Calculated properties

formula	space group	case	method	remark	result	experimental value
α-PbO2-type SnO2	Pbcn	As substituting for Sn, 1 in 8	r2SCAN	-	unit-cell edge length a 4.711 angstrom; b lattice parameter 5.726 angstrom; c lattice constant 5.220 angstrom; mean dopant–neighbour distance over the 6 closest atoms 1.964 angstrom; per-atom volume change ΔV/V_0 -1.081 %	-
CCo2MnSc	P2/m	Ga substituting for Co, substituted fraction x = 1/12	PBEsol	-	unit-cell edge length a 3.828 angstrom; b lattice parameter 3.779 angstrom; c lattice constant 3.816 angstrom; mean dopant–neighbour distance over the 2 closest atoms 2.060 angstrom; per-atom volume change ΔV/V_0 1.318 %	-
CaSn4Sr2Zn3	C222	-	r2SCAN	-	unit-cell edge length a 6.668 angstrom; b lattice parameter 6.670 angstrom; c lattice constant 12.01 angstrom	-
AlCo2Zr2	P4/mbm	-	r2SCAN	-	unit-cell edge length a 6.925 angstrom; c lattice constant 3.316 angstrom; D_calc 6.835 g/cc; average nearest-neighbor distance 2.576 angstrom; shortest interatomic contact 2.530 angstrom	-
IrRh2	-	(001)-oriented film, roughly 11 angstroms thick	PBEsol	-	unit-cell edge length a 3.797 angstrom; b lattice parameter 3.797 angstrom; average nearest-neighbor distance 2.639 angstrom; thickness between the outermost atoms 9.367 angstrom	-
As3Be2PSn2	C2	Pb substituting for Sn, 10% Pb doping	HSE06	-	unit-cell edge length a 12.46 angstrom; b lattice parameter 5.557 angstrom; c lattice constant 5.556 angstrom; mean dopant–neighbour distance over the 4 closest atoms 2.656 angstrom; per-atom volume change ΔV/V_0 0.443 %	-
Se2Te4W3	P-6m2	Br substituting for Se, substituted fraction x = 1/8	r2SCAN+rVV10	-	unit-cell edge length a 3.465 angstrom; c lattice constant 21.51 angstrom; mean dopant–neighbour distance over the 3 closest atoms 2.664 angstrom; per-atom volume change ΔV/V_0 0.678 %	-
O6ScY3	R-3	Ir substituting for Sc (site 1 of 2), substituted fraction x = 1/4	r2SCAN	-	unit-cell edge length a 9.489 angstrom; c lattice constant 10.77 angstrom; mean dopant–neighbour distance over the 6 closest atoms 2.084 angstrom; per-atom volume change ΔV/V_0 -0.722 %	-
BaNi4O8	R-3m	Mn substituting for Ni (site 1 of 2), substituted fraction x = 1/8	PBEsol	-	unit-cell edge length a 5.709 angstrom; c lattice constant 18.51 angstrom; mean dopant–neighbour distance over the 6 closest atoms 1.886 angstrom; per-atom volume change ΔV/V_0 -0.018 %	-
Ta6Mo	I4/mmm	V substituting for Ta (site 2 of 3), 1 in 30	r2SCAN	-	unit-cell edge length a 3.261 angstrom; c lattice constant 23.05 angstrom; mean dopant–neighbour distance over the 8 closest atoms 2.789 angstrom; per-atom volume change ΔV/V_0 -0.689 %	-
Pd12W	Im-3	-	r2SCAN	-	unit-cell edge length a 7.384 angstrom	-
AlIn5Sb6	P3m1	S substituting for Sb (site 4 of 6), substituted fraction x = 1/18	r2SCAN	-	unit-cell edge length a 4.589 angstrom; c lattice constant 22.35 angstrom; mean dopant–neighbour distance over the 4 closest atoms 2.654 angstrom; per-atom volume change ΔV/V_0 -0.574 %	-
CdHg2S3	C2	Ga substituting for Hg, substituted fraction x = 1/8	r2SCAN+D3(BJ)	-	unit-cell edge length a 6.961 angstrom; b lattice parameter 3.970 angstrom; c lattice constant 9.607 angstrom; mean dopant–neighbour distance over the 2 closest atoms 2.274 angstrom; per-atom volume change ΔV/V_0 -5.933 %	-
Ti5Pt3Ni2Ge5	C2	Ga substituting for Ge (site 1 of 3), 1 in 10	r2SCAN	-	unit-cell edge length a 12.99 angstrom; b lattice parameter 5.830 angstrom; c lattice constant 9.188 angstrom; mean dopant–neighbour distance over the 10 closest atoms 2.749 angstrom; per-atom volume change ΔV/V_0 0.208 %	-
Cu2Sc3Zn3	P-62m	Al substituting for Zn, substituted fraction x = 1/9	r2SCAN	-	unit-cell edge length a 6.694 angstrom; c lattice constant 3.544 angstrom; mean dopant–neighbour distance over the 10 closest atoms 2.869 angstrom; per-atom volume change ΔV/V_0 0.414 %	-
CGe3Si3Sn	R3m	In substituting for Sn, substituted fraction x = 1/4	r2SCAN	-	unit-cell edge length a 3.821 angstrom; c lattice constant 37.83 angstrom; mean dopant–neighbour distance over the 3 closest atoms 2.350 angstrom; per-atom volume change ΔV/V_0 -0.010 %	-
Rh3Sn4	R-3m	-	r2SCAN	-	unit-cell edge length a 4.108 angstrom; c lattice constant 28.85 angstrom	-
theta-Al2Cu	-	-	r2SCAN	-	unit-cell edge length a 6.011 angstrom; c lattice constant 4.775 angstrom	a = 6.05 Å (C16)
La2Rh4Si3Ti	C222	Zn substituting for Si (4-fold site), substituted fraction x = 1/9	r2SCAN	-	unit-cell edge length a 5.842 angstrom; b lattice parameter 5.844 angstrom; c lattice constant 10.54 angstrom; mean dopant–neighbour distance over the 4 closest atoms 2.629 angstrom; per-atom volume change ΔV/V_0 0.490 %	-
Br4FrNbO	C2	S substituting for O, substituted fraction x = 1/5	r2SCAN	doubtful	unit-cell edge length a 13.46 angstrom	-
N5ScZr4	-	(110)-oriented film, ~10 Å slab cut parallel to the {210} planes of the cubic parent structure	PBEsol	-	unit-cell edge length a 4.528 angstrom; b lattice parameter 10.14 angstrom; average nearest-neighbor distance 2.163 angstrom; thickness between the outermost atoms 9.056 angstrom	-
Te2Zr3	I4/mmm	Se substituting for Te, substituted fraction x = 1/10	r2SCAN+D3(BJ)	-	unit-cell edge length a 3.734 angstrom; c lattice constant 18.00 angstrom; mean dopant–neighbour distance over the 5 closest atoms 2.769 angstrom; per-atom volume change ΔV/V_0 -1.174 %	-
orthorhombic Al6Mn	-	Au substituting for Al (site 1 of 3), substituted fraction x = 1/24	r2SCAN	-	unit-cell edge length a 7.492 angstrom; b lattice parameter 6.391 angstrom; c lattice constant 8.796 angstrom; mean dopant–neighbour distance over the 11 closest atoms 2.747 angstrom; per-atom volume change ΔV/V_0 0.666 %	-
CdPSbSn	I212121	vanadium substituting for Sn, substituted fraction x = 1/8	r2SCAN	-	unit-cell edge length a 6.162 angstrom; b lattice parameter 6.217 angstrom; c lattice constant 12.29 angstrom; mean dopant–neighbour distance over the 4 closest atoms 2.490 angstrom; per-atom volume change ΔV/V_0 -1.677 %	-